DFT results

Formula	Space group	Functional	Sound velocity, longitudinal [km/s]	Transverse speed of sound [km/s]	Debye temperature [K]	lab value
intermetallic LaIn3	Pm-3m, no. 221	revPBE+D3	3.64	2.09	233	Debye temperature = 170 K (AuCu3 type, calorimetric, fit to heat capacity over 7-300 K)
A15 Nb3Ge	Pm-3n, no. 223	AM05	5.65	2.79	366	longitudinal speed of sound = 5.78 km/s (300 K), transverse speed of sound = 2.9 km/s (300 K), Debye temperature = 302 K
Mg2Pb	Fm-3m	vdW-DF-cx	3.71	2.23	245	Debye temperature = 244 K (300 K)
Ba	Im-3m, no. 229	BLYP	2.07	1.17	90.5	longitudinal speed of sound = 2080 m/s (bcc, 293 K), transverse speed of sound = 1160 m/s (295 K), Debye temperature = 110 K (bcc)